{"formula": "amorphous In-Ga oxide (In:Ga = 1:2)", "case": "O atom (neighbours Ga at 1.84 Å (which has 4 O), Ga at 1.91 Å (4 O), Ga at 1.94 Å (3 O); 2.43 Å from the defect) at an O vacancy (charge 0; the missing O was bonded to 2 In and 1 Ga; nearest metals Ga at 1.4 Å, In at 2.1 Å, In at 2.5 Å, Ga at 2.9 Å and Ga at 3.3 Å)", "xc": "r²SCAN with half a core hole", "remark": "such values missed their lab check; a learned potential made the glass", "shift of the onset of the O K-edge absorption (relative to the same atom without the defect) [eV]": 0.19, "shift of the centroid of the O K-edge absorption (relative to the same atom without the defect) [eV]": -0.25}
{"formula": "monoclinic hafnium(IV) oxide", "sg": "P21/c", "case": "Nb–Lu complex (NbHf–LuHf), charge -1, spin 1/2, about C1 symmetry, nucleus: Hf with 7 O at 2.04 to 2.24 Å, 3.41 Å from the atom with the most spin", "xc": "DD-PBE0 on HSE06 geometries", "remark": "hardly checked against measurements for such a metal; the isotropic part lacks core polarization", "isotropic ¹⁷⁷Hf hyperfine coupling a [MHz]": 18.6, "axial ¹⁷⁷Hf hyperfine coupling b (A∥ = a + 2b) [MHz]": 0.40}
{"formula": "hexagonal lanthanum sesquioxide", "case": "H–Al complex (H(i)–Al(La)), charge -1, atom: O with 5 La at 2.41 to 2.87 Å, 3.6 Å from the defect", "xc": "r²SCAN ΔSCF", "remark": "such values missed their lab check", "core-level O 1s binding-energy shift (relative to the same site in the perfect crystal) [eV]": -0.37, "core-level O 1s binding-energy shift (relative to the mean over O's sites in the perfect crystal) [eV]": -0.63, "initial-state part of the O 1s shift (relative to the same site in the perfect crystal) [eV]": -0.43, "final-state (screening) part of the O 1s shift (relative to the same site in the perfect crystal) [eV]": 0.06}
{"formula": "c-diindium trioxide", "case": "Ni in an interstitial position (Ni(i)), +4 charge state, 1 × 10²⁰ defects per cm³, excluding phonon scattering by free carriers", "xc": "HSE06 (partly with r²SCAN force constants) + T-matrix and Boltzmann transport", "remark": "the same calculation in r2SCAN missed its lab check on dopants that give free carriers; the defect's scattering is probably a little low", "reduction of the lattice thermal conductivity at 300 K [%]": 39, "added thermal resistivity at 300 K [m K/kW]": 51}
{"formula": "diffusion of the interstitial N along the coincidence interface of IrAl(110) with O-terminated α-quartz SiO2(0001)", "case": "10:6 coincidence cell, rotation angle 0°, SiO2 strained by 1.4% and -0.6%", "xc": "RPBE", "remark": "the same calculation in r2SCAN missed its lab check; an idealized interface", "segregation energy from the same defect in bulk IrAl (negative if bound) [eV]": -3.03}
{"formula": "CF4 on clean Pt(111)", "case": "molecular adsorption, coverage 0.94 nm⁻²", "xc": "rev-vdW-DF2", "remark": "the same calculation in r2SCAN+rVV10 missed its lab check", "adsorption energy (negative if bound) [eV]": -0.17}
{"formula": "a shorted capacitor of polar (Pca21) HfO2 (001) between Si-ended CoSi2(001) electrodes", "case": "8 cation planes thick, fluorite-type CoSi2 strained to fit the film, abrupt single-domain model, polarization counted from cubic fluorite", "xc": "self-consistent HSE06 on r²SCAN+rVV10 geometries", "remark": "not checked against measurements; the electrode is strained by up to 5.6%; a hybrid is unreliable in the metal", "out-of-plane electric field in the film (negative if it opposes the polarization) [MV/cm]": -0.1}
{"formula": "hafnium(IV) silicate", "sg": "I41/amd", "case": "vacancy–Al complex (VO–AlSi), charge +1, atom: O with 1 Al at 1.71 Å and 2 Hf at 2.03 to 2.27 Å, 1.7 Å from the defect", "xc": "HSE06 ΔSCF on r²SCAN geometries", "remark": "such values missed their lab check", "core-level O 1s binding-energy shift (relative to the perfect crystal) [eV]": -0.90}
{"formula": "Ga3AlP4", "sg": "P-43m", "case": "Cu in an interstitial position (Cu(i)), ordered compound, μi set to the pure elements", "xc": "rev-vdW-DF2 with HSE06 band edges", "remark": "a lower state may be missing; not checked against measurements", "formation energy with Fermi level in mid gap [eV]": 1.58, "most stable charge with Fermi level in mid gap [e]": 1}
{"formula": "titanium monoaluminide", "sg": "P4/mmm", "case": "L1_0 structure, uniaxial strain normal to (001), lateral lattice fixed", "xc": "DFT-r2SCAN", "remark": "run without spin, though a magnetic state lies lower at the highest stress; past the first instability in r2SCAN", "true tensile stress (at 6% tensile strain) [GPa]": 9.99, "true tensile stress (at 9% tensile strain) [GPa]": 14.0, "true tensile stress (at 12% tensile strain) [GPa]": 17.4, "true tensile stress (at 15% tensile strain) [GPa]": 20.1, "true tensile stress (at 18% tensile strain) [GPa]": 22.5, "true tensile stress (at 21% tensile strain) [GPa]": 24.6}
{"formula": "gas-phase dissociation Al(OH)(Me-amd)2⁺ → Al(Me-amd)2 + OH⁺", "case": "Me-amd: N,N'-dimethylacetamidinato", "xc": "ωB97M-V//ωB97X-D3(BJ)", "remark": "not checked against measurements", "dissociation energy at 0 K [eV]": 11.72}
{"formula": "oxidation of the Ge–Si bond in SiGe (modeled by the cluster GeH(SiH3)2-SiH3) by H2O2 combined with NH3 in aqueous solution", "case": "explicit solvation +3 H2O, 1 M etchant, components pre-bound, alternative to the lowest path located, stepwise oxidation", "xc": "r²SCAN-D4/SMD//B3LYP-D4", "remark": "this method missed its lab check; ωB97M-V's barriers for Ge and SiGe are far above those from measured etch rates", "Gibbs energy barrier at 25 °C (largest rise from the reactants or any minimum reached first) [kJ/mol]": 58.3}
{"formula": "surface reaction NH* + O* → OH* + N* on the Rh(100) surface", "xc": "optB88-vdW//rev-vdW-DF2", "remark": "not checked against measurements", "reaction energy (each species adsorbed separately) [eV]": 0.16}
{"formula": "CH3CH2I on CO-precovered Mo(110) (10.7 CO/nm²)", "case": "1.12 nm² surface supercell", "xc": "rev-vdW-DF2", "remark": "this method missed its lab check on clean surfaces", "adsorption energy (negative if bound) [eV]": -0.44, "change in adsorption energy from the clean surface (positive if weaker) [eV]": 0.97}
{"formula": "fcc metallic silver", "case": "vacancy-assisted diffusion of substitutional Mo on Ag sites, path: the lowest for long-range travel", "xc": "DFT-PBEsol", "remark": "a rival form or path lies close; this method missed its lab check", "lowest principal value of the saddle's elastic dipole less the ground state's orientation average (positive if it expands the crystal) [eV]": -1.3, "middle principal value of the saddle's elastic dipole less the ground state's orientation average (positive if it expands the crystal) [eV]": 1.1, "highest principal value of the saddle's elastic dipole less the ground state's orientation average (positive if it expands the crystal) [eV]": 6.7}
{"formula": "MgZnO2, Pmc2₁ phase, with 12.5% of Zn replaced by In (2.6 × 10^21 cm^-3)", "case": "neutral dopants arranged periodically in an ordered alloy, fixed undoped r2SCAN cell, without spin-orbit interaction", "xc": "HSE06 on r²SCAN geometries", "remark": "not checked against measurements", "number of free electrons per dopant": 1, "theoretical band gap of the undoped host [eV]": 3.845}
{"formula": "elemental silicon-I", "case": "Sn–Se complex (SnSi–SeSi), net magnetization 1 μB (q = +1), 0 μB (q = 0)", "xc": "DD-r²SCAN", "remark": "such values missed their lab check", "emission width at 0 K (electron capture at charge +1) [eV]": 0.05, "emission width at 0 K (hole capture at charge 0) [eV]": 0.06}
{"formula": "amorphous Ga-Zn oxide (Ga:Zn = 1:1)", "case": "Ga atom (bonded to 5 O; to 4 O without the defect; 3.43 Å from the defect) at interstitial H (charge -1; as a hydroxyl; nearest metals Zn at 2.4 Å, Zn at 2.5 Å, Ga at 2.6 Å, Zn at 2.7 Å and Ga at 2.9 Å)", "xc": "LAK on r²SCAN geometries", "remark": "such values missed their lab check; a learned potential made the glass; metals trap two of the electrons; the sign means little, as η is near 1", "quadrupole coupling C_Q of ⁷¹Ga [MHz]": 8.7}
{"formula": "La substituted at the Ta position in non-crystalline TaC", "case": "mean of the per-site values", "xc": "RPBE on r²SCAN geometries", "remark": "not checked against measurements; a learned potential made the glass; only 1 site gave a value; sites were chosen for an easy hop of the host's atom", "barrier to hop into a neighbouring Ta vacancy [eV]": 0.68, "activation energy of the vacancy hop relative to Ta's own (barrier difference less binding) [eV]": -2.28}
{"formula": "SiO2 on strained Si0.75Ge0.25(110) lattice-matched in plane to Si", "case": "added Cl atom (bonded to 1 Si at 2.03 Å; 2.4 Å into the amorphous SiO2 from the interface) at a Si dangling bond (backed by two O and one Si) with added Cl (charge 0; 1.8 Å into the amorphous SiO2 from the interface) in a stack", "xc": "DFT-HSE06", "remark": "one small model of the interface", "intrinsic-atomic-orbital (IAO) charge of Cl (ground state) [e]": -0.28}
{"formula": "wet chemical oxidation of the Cd-Se bond in CdSe (cluster model Cd(OH)(H2O)2-SeH) by aqueous H2O2", "case": "microsolvated by 3 additional H2O, c(etchant) = 1 mol/L, oxidation in multiple steps", "xc": "r²SCAN-D4/SMD//B3LYP-D4", "remark": "this method missed its lab check; the metal has fewer neighbors than in many solids, so may react far more easily than its film; the metal may hold too few waters; ωB97M-V's barriers on metals are below measured ones", "Gibbs energy barrier at 25 °C (largest rise from the reactants or any minimum reached first) [kJ/mol]": 59.9, "log10 of the Eyring rate per bond in s⁻¹ (25 °C, 1 mol/L of etchant)": 2.3}
{"formula": "OH-terminated SiO2(101) (α-cristobalite, single silanols, 4.9 OH nm⁻²)", "case": "etch step (*O)2SiF2 + HCl(g) + NH3(g) → (*O)SiClF2 + *OH + NH3(g) (HCl breaking the Si-O back bond, with NH3 as the proton's relay; once the site has reacted with 1 HF), 1.63 nm² supercell", "xc": "transition-state theory on r²SCAN+rVV10", "remark": "this method missed its lab check on barriers; a higher saddle may lie on the way; a proton is already shared or passed in the adsorbed state; the products lie above the transition state; the saddle covers only a later part of the step", "log10 of the rate constant of crossing the barrier in s⁻¹ (from the adsorbed state, 25 °C)": -10.2, "log10 of the rate constant of crossing the barrier in s⁻¹ (from the adsorbed state, 250 °C)": -0.5, "log10 of the rate constant of crossing the barrier in s⁻¹ (from the adsorbed state, 600 °C)": 4.8}
{"formula": "InAlP2 (P-4m2) with a substitutional Ge concentration of 3.4×10²⁰/cm³ (3.12% of In lattice sites)", "case": "neutral dopants arranged periodically in an ordered alloy, fixed undoped r2SCAN cell, without spin-orbit interaction", "xc": "LAK on r²SCAN geometries", "remark": "not checked against measurements; other states lie between the host-like edges", "theoretical change in the band gap on doping (between the host-like band edges) [eV]": -0.021}
{"formula": "an extra Co atom in amorphous LaAlO3", "case": "charge 0, mean over cells' lowest sites", "xc": "DFT-r2SCAN", "remark": "this method missed its lab check; a learned potential made the glass", "distance from Co to its nearest atom [Å]": 1.85}
{"formula": "ScF3(100), fivefold site", "case": "reaction ScI* + F* + SiI4(g) → ScI2* + SiFI3(g) at a top Sc atom (originally bonded to 5 F), surface unit cell of 1.62 nm²", "xc": "rev-vdW-DF2//r²SCAN+rVV10", "remark": "not checked against measurements; a state may be metastable; includes a rearrangement of the surface", "reaction energy of the ligand's uptake [eV]": -0.16}
{"formula": "rutile titanium(IV) oxide", "case": "Mo-on-Ti substitution (MoTi), charge +1, spin 1/2, about Cs symmetry, nucleus: Mo with 6 O at 1.79 to 2.09 Å, part of the defect and with the most spin", "xc": "r²SCAN on HSE06 geometries", "remark": "transition-metal guests' couplings missed their lab check; its structure isn't quite that of the measured centre; the orbital term is left out, and may be large", "isotropic ⁹⁵Mo hyperfine coupling a [MHz]": 66.2, "axial ⁹⁵Mo hyperfine coupling b (A∥ = a + 2b) [MHz]": 29.1}
{"formula": "alpha-Al2O3", "sg": "R-3c", "case": "C on Al's site next to Ge on Al's site, charge -1, spin 1/2, about C3 symmetry, nucleus: Al with 6 O at 1.84 to 2.00 Å, 4.4 Å from the atom with the most spin, mean of 3 alike", "xc": "r²SCAN on HSE06 geometries", "remark": "this charge is never the stable one", "quadrupole coupling eQVzz/h of ²⁷Al [MHz]": 3.07, "net spin on the atom (in its Voronoi cell) [electrons]": 0.002}
{"formula": "D1a WNi4", "xc": "DFT-r2SCAN", "remark": "not checked against measurements", "electron-phonon coupling constant λ": 0.226, "transport electron-phonon coupling constant λ_tr (along a)": 0.275, "transport electron-phonon coupling constant λ_tr (along c)": 0.281, "logarithmic average phonon energy ω_log [meV]": 21.6}
{"formula": "hydroxylated rutile SnO2(110) with 4.7 terminal and 4.7 bridging OH groups per nm²", "case": "reaction O-H* + Hf(NMe2)4 → O-Hf(NMe2)3* + HNMe2 (first ligand exchange), surface cell area 1.29 nm²", "xc": "RPBE//r²SCAN+rVV10", "remark": "not checked against measurements; charge probably enters the slab's conduction band, so it's sensitive to the k-mesh and method; sensitive to the slab's thickness", "reaction energy (from the separated reactants to the separated products) [eV]": -0.23, "desorption energy of the gaseous product [eV]": -0.27}
{"formula": "the aqueous cleavage of the Si-O bond of Si(CH3)(OH)2-OH (a cluster model of a low-k organosilicate) by water (helped by H3PO4)", "case": "3 further explicit waters, etchant at 1 mol/L, associative path", "xc": "ωB97M-V/SMD//B3LYP-D4", "remark": "this method missed its lab check; the change with temperature is unreliable", "Gibbs energy barrier at 80 °C (largest rise from the reactants or any minimum reached first) [kJ/mol]": 95.1, "log10 of the Eyring rate per bond in s⁻¹ (80 °C, 1 mol/L of etchant)": -1.2, "Gibbs energy barrier at 160 °C (largest rise from the reactants or any minimum reached first) [kJ/mol]": 112.7, "log10 of the Eyring rate per bond in s⁻¹ (160 °C, 1 mol/L of etchant)": -0.6}
{"formula": "amorphous Ga-Zn oxide (Ga:Zn = 1:5)", "case": "Zn atom (bonded to 4 O; 3.23 Å from the defect) at an O vacancy holding one H (charge -1; as H on metal; the missing O was bonded to 1 Ga and 2 Zn; nearest metals Ga at 1.5 Å, Zn at 1.5 Å, Zn at 1.9 Å, Zn at 3.1 Å and Zn at 3.2 Å)", "xc": "DFT-r2SCAN", "remark": "not checked against measurements; a learned potential made the glass; it may ionize in a larger cell; metals trap two of the electrons, and in HSE06 such forms are almost never as stable as charge +1; without the cell's charged background, about 0.2 eV higher per unit of positive charge; with the core hole its sign may differ", "initial-state Zn 1s binding-energy shift (relative to its element's mean in the defect-free film) [eV]": -0.77, "initial-state Zn 1s binding-energy shift (relative to the same atom without the defect) [eV]": -0.20}
{"formula": "C_Se + C_Se defect pair, side by side in one Se plane, in free-standing 1L 2H-WSe2", "xc": "r²SCAN+rVV10+SOC", "remark": "such values missed their lab check", "transition level above valence band (0/-1) [eV]": 0.76, "transition level below conduction band (0/-1) [eV]": 0.65, "transition level relative to the vacuum level (0/-1) [eV]": -4.33, "transition level above valence band (-1/-2) [eV]": 1.77, "transition level below conduction band (-1/-2) [eV]": -0.36, "transition level relative to the vacuum level (-1/-2) [eV]": -3.32}